DFT results

Q: What does r2SCAN meta-GGA give for D019 Ti3Ga (No. 194)?
A: The maximum phonon energy is 37 meV.

Task: estimate the r2SCAN meta-GGA result for Ti3O2 (No. 167).
Answer: maximum phonon energy 70 meV

Task: estimate the r2SCAN meta-GGA result for TiW7 (No. 123).
Answer: maximum phonon energy 39 meV

Q: What does r2SCAN meta-GGA give for BaNi2Ge (No. 59)?
A: The maximum phonon energy is 36 meV.

Task: estimate the r2SCAN meta-GGA result for eta-carbide W6Ni6C.
Answer: maximum phonon energy 74 meV

Task: estimate the r2SCAN meta-GGA result for TiGeSi (No. 63).
Answer: maximum phonon energy 47 meV

Task: estimate the r2SCAN meta-GGA result for HfNi2Si2 (I4/mmm).
Answer: maximum phonon energy 64 meV

Task: estimate the r2SCAN meta-GGA result for HfPtAl (No. 189).
Answer: maximum phonon energy 44 meV